Calculated properties

TiVO4 (P-421m), (100) surface, 9.1 Å film
functional: r²SCAN+rVV10
net magnetization: 0.2 μ_B/atom

gallium monoselenide, 2D sheet
functional: DFT (LDA)
E$_{vac}$ − E$_{VBM}$: 5.5 eV

SnGeO$_{2}$ (P4/nmm), neutral H interstitial, under -0.75% of biaxial strain in the (001) plane, 32-atom cell, from the pure elements
functional: PBE+D2
remark: doubtful: it includes the strain energy of another functional's geometry
E$_{f}$: 1.1 eV

gamma-titanium monoaluminide (P4/mmm), (110) slab, 10.0 Å film
functional: DFT (LDA)
remark: doubtful: it includes the strain energy of another functional's geometry
surface energy σ: 1.9 J/m^2

Ge$_{2}$Si$_{2}$N$_{4}$SO (Cm)
functional: SCAN
remark: doubtful: it includes the strain energy of another functional's geometry
mixing energy relative to GeSiN$_{2}$O and GeSiN$_{2}$S in the Cm structure: -54.23 meV per atom

AlB3P2As2 (R3m), (11-20) surface, 8.5 Å film
functional: DFT-HSE06
E$_{vac}$ − E$_{CBM}$: 4.4 eV

WC-type niobium(III) nitride (P$\bar{6}$m2), (11$\bar{2}$0) slab, 7.4 Å film
functional: vdW-DF
WF: 3.7 eV
measured: NbN (phase not stated): work function = 3.92 eV

W$_{4}$GeSi$_{7}$ (Amm2), neutral Si vacancy (site 1 of 5), 24-atom cell
functional: DFT-PBE
average outward displacement of the defect's nearest neighbors: -0.033 Å
largest displacement of a host atom: 0.181 Å

WGeSi (I4mm)
functional: DFT (LDA)
remark: doubtful: it includes the strain energy of another functional's geometry
ΔH$_{f}$: -0.2 eV per atom

Mo6C5 (C2/m)
functional: MACE-MPA-0 (machine-learned potential)
Voigt–Reuss–Hill shear modulus: 105.5 GPa
E$_{Hill}$: 278.6 GPa
Poisson's ratio (Voigt–Reuss–Hill average): 0.321
polycrystalline longitudinal sound velocity: 6.903 km/s
aggregate shear-wave velocity V$_{S}$: 3.547 km/s
Θ$_{D}$ (elastic): 524.7 K

2H-tantalum disulphide
functional: vdW-DF-cx
DOS within ~0.2 eV of E$_{F}$: 0.763 states/eV per atom

Mg6Zn2BN (P4/mmm), neutral Zn vacancy, 40-atom cell
functional: DFT-PBE
DOS within ~0.4 eV of E$_{F}$: 0.378 states/eV per atom